First-principles data

Formula & System & Method & Remark & Cluster binding energy per atom vs. separated adatoms on the surface (positive = bound) [eV] & Adatom detachment energy (one atom, final state an isolated adatom) [eV] & Average energy per atom needed to remove all atoms of the cluster from the surface to vacuum as free atoms [eV] \\
\hline
Fe_n cluster (n = 2) on a clean wurtzite ZnO(10$\bar{1}$0) slab & most stable cluster geometry obtained, surface reaction not included & HSE06+D3(BJ)//r2SCAN+rVV10 & the same calculation in r2SCAN+rVV10 missed its lab check; rests on an intact structure that is metastable against reacting with the surface; the program warned about an electronic state & 0.04 & 0.09 & 2.30 \\